First-principles data

According to DD-PBE0 on HSE06 geometries, Mg on Ti's site next to N on O's site in anatase TiO2 (I41/amd) (charge 0, spin 1/2, about Cs symmetry, nucleus: Ti with 5 O at 1.77 to 2.06 Å and 1 N at 2.02 Å, 2.02 Å from the atom with the most spin) has a ⁴⁷Ti Fermi contact term a_iso of 3.37 MHz, an A_dip(⁴⁷Ti) (A∥ = A_iso + 2A_dip) of 0.41 MHz and a Voronoi atomic spin population ρ of 0.004 electrons.
According to r2SCAN on HSE06 geometries, a titanium–scandium defect pair (TiAl–ScAl) in AlN (charge 0, spin 1/2, about Cs symmetry, nucleus: Ti with 4 N at 1.96 to 2.04 Å, part of the defect and with the most spin) (remark: transition-metal guests' couplings missed their lab check; much of the isotropic part may be the PAW potential's error; the orbital term is left out, and may be large; in a test radical the isotropic part was over 25% off the all-electron value) has a ⁴⁷Ti Fermi contact term a_iso of 19.7 MHz.
According to DD-PBE0 on HSE06 geometries, a hydrogen–titanium defect pair (Hᵢ–Ti_Mg) in MgO (charge 0, spin 1/2, about Cs symmetry, nucleus: Ti with 1 H at 1.62 Å and 6 O at 2.15 to 2.18 Å, part of the defect and with the most spin) (remark: transition-metal guests' couplings missed their lab check; much of the isotropic part may be the PAW potential's error; the orbital term is left out, and may be large) has a ⁴⁷Ti Fermi contact term a_iso of 47.1 MHz.